Computed values

PBE predicts that Co3Ni (space group Pm-3m) has a density of 8.97 g/cm³, a cohesive energy of 4.95 eV/atom and a states at Fermi level of 1.19 per eV per atom.
r²SCAN gives Ta4UC5 (space group I4/m) a density of 14.27 g/cm³, an energy above competing phases of 43 meV/atom, a cohesive energy of 8.15 eV/atom and a states at Fermi level of 0.40 per eV per atom.